compound & case & method & remark & result \\
\hline
Ca-substituted perovskite SrTiO3 (4 Ca on Sr sites per 8 formula units) & one quasi-random cell, (001) film clamped to the lattice of LaNiO3, space group Pm & PBEsol & not checked against measurements; for one orientation of the dopants & min. optical phonon freq. at Γ (40 atoms/cell, no NAC) 32 cm-1; frequency of the highest zone-center optical mode (40 atoms per cell, no LO/TO splitting) 836 cm-1 \\
rutile TiO2 with 2 Al for Ti and 1 O vacancy in 8 formula units & lowest arrangement found, (100) film clamped to the lattice of RuO2, space group P1 & PBEsol & not checked against measurements; functionals give different space groups & min. optical phonon freq. at Γ (23 atoms/cell, no NAC) 57 cm-1; frequency of the highest zone-center optical mode (23 atoms per cell, no LO/TO splitting) 844 cm-1 \\
rutile-type TiO2 with 1 Ge substituted for Ti per 16 formula units & stress-free, space group Fmmm & PBEsol & not checked against measurements & min. optical phonon freq. at Γ (48 atoms/cell, no NAC) 49 cm-1; frequency of the highest zone-center optical mode (48 atoms per cell, no LO/TO splitting) 797 cm-1 \\
rutile TiO2 supercell (8 formula units) with 2 Y substituting for Ti and 2 F for O & stress-free P1 structure, lowest-energy arrangement identified & PBEsol & not checked against measurements; the rutile cell is partly reconstructed & min. optical phonon freq. at Γ (24 atoms/cell, no NAC) 110 cm-1; frequency of the highest zone-center optical mode (24 atoms per cell, no LO/TO splitting) 813 cm-1 \\
Zr-substituted perovskite SrTiO3 (1 Zr on Ti sites per 4 formula units) & (001) epi layer, fully strained to SrVO3, sp. gr. P4 & PBEsol & not checked against measurements; for one orientation of the dopants & min. optical phonon freq. at Γ (20 atoms/cell, no NAC) 95 cm-1; frequency of the highest zone-center optical mode (20 atoms per cell, no LO/TO splitting) 845 cm-1 \\
MgO:Be (rock salt, 1 Be_Mg in 16 f.u.) & (001)-oriented film, in-plane lattice constants fixed to those of TiN, space group Cm (No. 8) & PBEsol & not checked against measurements & min. optical phonon freq. at Γ (32 atoms/cell, no NAC) 192 cm-1; frequency of the highest zone-center optical mode (32 atoms per cell, no LO/TO splitting) 687 cm-1 \\
rutile-type TiO2 with 3 Ge substituted for Ti per 8 formula units & single SQS, zero stress, space group C2/m & PBEsol & not checked against measurements & min. optical phonon freq. at Γ (24 atoms/cell, no NAC) 84 cm-1; frequency of the highest zone-center optical mode (24 atoms per cell, no LO/TO splitting) 806 cm-1 \\
rutile cell of 8 TiO2 formula units with 2 Ti replaced with Al and 1 O atom removed & (101) epilayer commensurately strained on IrO2, most stable atomic arrangement identified, sp. gr. P1 & PBEsol & not checked against measurements & min. optical phonon freq. at Γ (23 atoms/cell, no NAC) 91 cm-1; frequency of the highest zone-center optical mode (23 atoms per cell, no LO/TO splitting) 851 cm-1 \\
rocksalt MgO & epitaxial (111) film, +2% in-plane biaxial strain, R-3m symmetry & PBEsol & not checked against measurements & min. optical phonon freq. at Γ (16 atoms/cell, no NAC) 251 cm-1; frequency of the highest zone-center optical mode (16 atoms per cell, no LO/TO splitting) 540 cm-1 \\
rutile TiO2 supercell (8 formula units) with 1 Y substituting for Ti and 1 Cl for O & space group Cm, lowest-energy configuration sampled, fully relaxed at zero pressure & PBEsol & not checked against measurements & min. optical phonon freq. at Γ (24 atoms/cell, no NAC) 31 cm-1; frequency of the highest zone-center optical mode (24 atoms per cell, no LO/TO splitting) 805 cm-1 \\
rutile TiO2 with 1 Al for Ti and 1 Ta for Ti in 8 formula units & lowest arrangement found, (101) film clamped to the lattice of RuO2, space group P1 & PBEsol & not checked against measurements; for one orientation of the dopants & min. optical phonon freq. at Γ (24 atoms/cell, no NAC) 43 cm-1; frequency of the highest zone-center optical mode (24 atoms per cell, no LO/TO splitting) 857 cm-1 \\
rutile-type TiO2 with 1 Sn substituted for Ti per 16 formula units & stress-free, space group Cm & PBEsol & not checked against measurements & min. optical phonon freq. at Γ (48 atoms/cell, no NAC) 30 cm-1; frequency of the highest zone-center optical mode (48 atoms per cell, no LO/TO splitting) 794 cm-1 \\
rutile-type TiO2 with 1 Sc and 1 P substituted on the Ti sublattice per 8-formula-unit cell & space group Cm, lowest-energy configuration sampled, fully relaxed at zero pressure & PBEsol & not checked against measurements & min. optical phonon freq. at Γ (24 atoms/cell, no NAC) 20 cm-1; frequency of the highest zone-center optical mode (24 atoms per cell, no LO/TO splitting) 895 cm-1 \\
(100)-oriented anatase TiO2/HfO2 superlattice & 1 + 1 cation planes per period, cell relaxed to zero stress, P21/m & PBEsol & not checked against measurements & min. optical phonon freq. at Γ (24 atoms/cell, no NAC) 45 cm-1; frequency of the highest zone-center optical mode (24 atoms per cell, no LO/TO splitting) 838 cm-1 \\
rutile cell of 24 TiO2 formula units with 2 Ti replaced with Y and 1 O atom removed & stress-free P1 structure, lowest-energy arrangement identified & PBEsol & not checked against measurements; the rutile cell can't hold a distortion that may lower it & min. optical phonon freq. at Γ (71 atoms/cell, no NAC) 36 cm-1; frequency of the highest zone-center optical mode (71 atoms per cell, no LO/TO splitting) 833 cm-1 \\
perovskite KTaO3 & stress-free, space group Pm-3m & PBEsol & not checked against measurements & min. optical phonon freq. at Γ (20 atoms/cell, no NAC) 56 cm-1; frequency of the highest zone-center optical mode (20 atoms per cell, no LO/TO splitting) 920 cm-1 \\
rocksalt ZnO & stress-free, space group Fm-3m & PBEsol & not checked against measurements; the relaxation didn't fully converge & min. optical phonon freq. at Γ (16 atoms/cell, no NAC) 131 cm-1; frequency of the highest zone-center optical mode (16 atoms per cell, no LO/TO splitting) 503 cm-1 \\
rutile-type TiO2 with 1 Ge substituted for Ti per 8 formula units & epitaxial (001) film, -2% in-plane biaxial strain, C2/m symmetry & PBEsol & not checked against measurements & min. optical phonon freq. at Γ (24 atoms/cell, no NAC) 61 cm-1; frequency of the highest zone-center optical mode (24 atoms per cell, no LO/TO splitting) 833 cm-1 \\
rutile TiO2 with 1 In for Ti and 1 F for O in 8 formula units & lowest arrangement found, stress-free, space group Cm & PBEsol & not checked against measurements & min. optical phonon freq. at Γ (24 atoms/cell, no NAC) 25 cm-1; frequency of the highest zone-center optical mode (24 atoms per cell, no LO/TO splitting) 799 cm-1 \\
(La, H) co-doped rutile TiO2 (2 Ti-site La and 2 interstitial H in 8 f.u.) & stress-free P1 structure, lowest-energy arrangement identified & PBEsol & not checked against measurements; the rutile cell is probably only metastable; the rutile cell is partly reconstructed & min. optical phonon freq. at Γ (26 atoms/cell, no NAC) 93 cm-1; frequency of the highest zone-center optical mode (26 atoms per cell, no LO/TO splitting) 3371 cm-1 \\
a (111) superlattice of perovskite SrTiO3 and BaTiO3 & 2 and 2 cation planes in turn, stress-free, space group Cm & PBEsol & not checked against measurements & min. optical phonon freq. at Γ (40 atoms/cell, no NAC) 79 cm-1; frequency of the highest zone-center optical mode (40 atoms per cell, no LO/TO splitting) 802 cm-1 \\
TiO2 (anatase, 16 f.u.) with Ga on 1 of the Ti sites and 1 H in interstitial positions & stress-free P1 structure, lowest-energy arrangement identified & PBEsol & not checked against measurements & min. optical phonon freq. at Γ (49 atoms/cell, no NAC) 70 cm-1; frequency of the highest zone-center optical mode (49 atoms per cell, no LO/TO splitting) 3382 cm-1 \\
rutile-type TiO2–ZrO2 superlattice with (110) interfaces & period of 1 + 1 cation planes, relaxed to zero stress, Pc symmetry & PBEsol & not checked against measurements & min. optical phonon freq. at Γ (24 atoms/cell, no NAC) 51 cm-1; frequency of the highest zone-center optical mode (24 atoms per cell, no LO/TO splitting) 800 cm-1 \\
beryllium- and tantalum-doped TiO2 anatase (1 Be and 2 Ta in place of titanium in 16 formula units) & stress-free P1 structure, lowest-energy arrangement identified & PBEsol & not checked against measurements & min. optical phonon freq. at Γ (48 atoms/cell, no NAC) 58 cm-1; frequency of the highest zone-center optical mode (48 atoms per cell, no LO/TO splitting) 963 cm-1 \\